DFT results

| Compound | Symmetry | Case | Functional | Result |
|---|---|---|---|---|
| NbMoC2 | P4/mmm | - | PET-MAD-S 1.6 (machine-learned potential) | stiffness matrix element C44 84.05 GPa; isotropic Poisson ratio (VRH) 0.301; longitudinal sound velocity v$_l$ (polycrystalline) 7.221 km/s; polycrystalline shear wave velocity 3.855 km/s; Debye temperature from elastic constants 579.0 K |
| BeAl2O4 | Pnma | +3.38% shear strain between [001] and [100] | DFT (PBE) | electron band mass 0.41 m0 |
| Tl2FeGeTe4 | I-42m | - | DFT (PBEsol) | cell volume per atom 29.0 Å3/atom |
| MnZnO$_2$ | P3m1 | antiferromagnetic order between adjacent (10$\bar{1}$0) planes | DFT (PBEsol) | max. atomic spin moment m$_s$ 4.133 μ_B; energy referenced to the solution from a ferromagnetic initial guess -255.9 meV per Mn atom |